We ran HSE06+D3(BJ) on an arsenic substitutional on selenium (site 3 of 4) in TaMo3S4Se4 in P1 (substitution level 1/8) (remark: doubtful: it includes the strain energy of another functional's geometry) and found that its substitution energy is 1.6 eV.
When RhCo3 in P63/mmc is calculated with PBEsol, the lattice parameter a is 5.079 Å, the lattice parameter c is 4.059 Å, the D_calc is 10.24 g/cm^3, the average nearest-neighbor distance ⟨d_NN⟩ is 2.475 Å and the min. internuclear distance is 2.455 Å.